Simulation summary

C34H24Se2 in C2/c by r²SCAN+D3(BJ) -> density 1.664 g/cm³, mean distance to the nearest neighbour 1.160 Å, lattice constant a 28.20 Å, lattice constant b 5.417 Å, lattice constant c 17.42 Å, β of the conventional cell 117.6 °
NOZr₄ in P4̄2₁m by r2SCAN -> density 6.799 g/cm³, mean distance to the nearest neighbour 2.243 Å
As₂CdRb₄ in R3̄m by HSE06 -> density 3.275 g/cm³, mean distance to the nearest neighbour 3.093 Å, lattice constant a 6.090 Å, lattice constant c 28.61 Å, mean distance from the Rb site to its first shell of neighbours 3.888 Å
Co₃Fe₂Ni₂Pt in Cmmm by PBEsol -> density 11.08 g/cm³, mean distance to the nearest neighbour 2.475 Å, lattice constant a 7.144 Å, lattice constant b 7.168 Å, lattice constant c 3.518 Å, mean distance from the Pt site to its 12 nearest neighbours 2.543 Å
AuCeOS in Cmme by PBEsol -> density 9.129 g/cm³, mean distance to the nearest neighbour 2.370 Å, lattice constant a 5.529 Å, lattice constant b 5.616 Å, lattice constant c 9.025 Å, mean distance from the Ce site to its 4 nearest neighbours 2.325 Å
P₄Pt₄Zr₃ in I4̄2m by r2SCAN -> density 9.145 g/cm³, mean distance to the nearest neighbour 2.559 Å, lattice constant a 6.024 Å, lattice constant c 11.79 Å, mean distance from the P site to its first shell of neighbours 2.720 Å
CoNi₂Ta in I4/mmm by r2SCAN -> density 12.43 g/cm³, mean distance to the nearest neighbour 2.523 Å, lattice constant a 3.568 Å, lattice constant c 7.497 Å, shortest distance from Ni to another atom 2.523 Å
BiPb₂SbTe₅ in P1 by r2SCAN -> density 6.949 g/cm³, mean distance to the nearest neighbour 2.973 Å, lattice constant a 7.820 Å, lattice constant b 7.937 Å, lattice constant c 11.88 Å, mean distance from the Pb site to its 6 nearest neighbours 3.257 Å
Cd₂GeSe₄ in I4̄2m by r2SCAN -> density 5.056 g/cm³, mean distance to the nearest neighbour 2.452 Å, lattice constant a 6.170 Å, lattice constant c 10.58 Å, mean distance from the Se site to its 3 nearest neighbours 2.565 Å
Cs2RhCl2Br4 in I4/mmm by r2SCAN -> density 4.296 g/cm³, mean distance to the nearest neighbour 2.697 Å, lattice constant a 7.213 Å, lattice constant c 11.28 Å, mean distance from the Rh site to its 6 nearest neighbours 2.440 Å
CrPdSe₄ in P2/m by r²SCAN+rVV10 -> density 6.458 g/cm³, mean distance to the nearest neighbour 2.499 Å, lattice constant a 5.266 Å, lattice constant b 3.689 Å, lattice constant c 6.277 Å, β of the conventional cell 90.05 °
AgHgRbS₂ in I4̄m2 by HSE06 -> density 5.839 g/cm³, mean distance to the nearest neighbour 2.853 Å, lattice constant a 4.301 Å, lattice constant c 14.09 Å, mean distance from the S site to its 4 nearest neighbours 2.663 Å